DFT results

| crystal | space group | theory | V/N [Å³ per atom] |
|---|---|---|---|
| AsHgSbSn | I2_12_12_1, orthorhombic | PET-OMAD-S (machine-learned potential) | 31.1 |
| As2Ga4PSb | P-42m, tetragonal | PET-OMAD-S (machine-learned potential) | 23.4 |